Q: What does r2SCAN+rVV10 give for the reaction Si3H8(g) → Si3H7* + H* (dissociative adsorption) at the two atoms of one dimer (bare Si and bare Si) on bare silicon (001) wafer surface, 2×1 reconstructed (2.36 nm² simulation cell)?
A: The length of the new Si-Si bond in the product is 2.34 Å and the length of the new H-Si bond in the product is 1.49 Å.